Computed values

[DFT-r2SCAN] Mg3NbRh4 in Pmmm, No. 47: permittivity at 633 nm (ε1) = 1.8, permittivity at 633 nm (ε2) = 25
[DFT-r2SCAN] ScZr5Al6 in Immm, No. 71: permittivity at 633 nm (ε1) = 0.81, permittivity at 633 nm (ε2) = 17
[DFT-r2SCAN] Nb3N2 in R-3c, No. 167: permittivity at 633 nm (ε1) = 1.6, permittivity at 633 nm (ε2) = 25
[DFT-r2SCAN] NiPd2Bi4 in C2/m, No. 12: permittivity at 633 nm (ε1) = -15, permittivity at 633 nm (ε2) = 22
[DFT-r2SCAN] TiNi6Al5 in Immm, No. 71: permittivity at 633 nm (ε1) = -0.50, permittivity at 633 nm (ε2) = 15
[DFT-r2SCAN] LaPtGa2Si in I4mm, No. 107: permittivity at 633 nm (ε1) = 1.1, permittivity at 633 nm (ε2) = 23
[DFT-r2SCAN] SrIr2Al3 in Cmcm, No. 63: permittivity at 633 nm (ε1) = -6.9, permittivity at 633 nm (ε2) = 10
[DFT-r2SCAN] MgRhSn3 in C2/m, No. 12: permittivity at 633 nm (ε1) = -0.75, permittivity at 633 nm (ε2) = 26
[DFT-r2SCAN] Y4NiAl in P21/m: permittivity at 633 nm (ε1) = -0.89, permittivity at 633 nm (ε2) = 18
[DFT-r2SCAN] Ca2PdH6 in I4/mmm, No. 139: permittivity at 633 nm (ε1) = -1.3, permittivity at 633 nm (ε2) = 0.89
[DFT-r2SCAN] Ti2Rh9Zn in P4/mmm, No. 123: permittivity at 633 nm (ε1) = -13, permittivity at 633 nm (ε2) = 37
[DFT-r2SCAN] MgZrRh2 in P4/mmm: permittivity at 633 nm (ε1) = -3.3, permittivity at 633 nm (ε2) = 17
[DFT-r2SCAN] Nb6CuGa in Pm-3, No. 200: permittivity at 633 nm (ε1) = -9.0, permittivity at 633 nm (ε2) = 29
[DFT-r2SCAN] CsCl-type zirconium cobalt: permittivity at 633 nm (ε1) = 8.5, permittivity at 633 nm (ε2) = 16
[DFT-r2SCAN] Li2Sr3 in P4_2/mnm, No. 136: permittivity at 633 nm (ε1) = -8.5, permittivity at 633 nm (ε2) = 2.6
[r²SCAN+rVV10] 1T-vanadium disulfide: permittivity at 633 nm (ε1) = 6.2, permittivity at 633 nm (ε2) = 14
[DFT-r2SCAN] Cr4SnGeN2 in P-6m2, No. 187: permittivity at 633 nm (ε1) = 5.9, permittivity at 633 nm (ε2) = 25
[DFT-r2SCAN] Mg2Ni2In3 in C2/m, No. 12: permittivity at 633 nm (ε1) = -4.9, permittivity at 633 nm (ε2) = 22
[DFT-r2SCAN] ScNi2IrB in P4/mmm: permittivity at 633 nm (ε1) = 7.3, permittivity at 633 nm (ε2) = 23
[DFT-r2SCAN] Mn3Al in Pmmm, No. 47: permittivity at 633 nm (ε1) = -1.5, permittivity at 633 nm (ε2) = 23
[DFT-r2SCAN] Y2Ni2Sn in Immm, No. 71: permittivity at 633 nm (ε1) = -0.45, permittivity at 633 nm (ε2) = 19
[DFT-r2SCAN] LaMnCuSi2 in I-4m2, No. 119: permittivity at 633 nm (ε1) = 5.8, permittivity at 633 nm (ε2) = 20
[DFT-r2SCAN] La2Rh3CuAl4 in P-4m2, No. 115: permittivity at 633 nm (ε1) = -4.4, permittivity at 633 nm (ε2) = 15
[DFT-r2SCAN] Sc2PtSi2 in P4/mbm, No. 127: permittivity at 633 nm (ε1) = 9.6, permittivity at 633 nm (ε2) = 18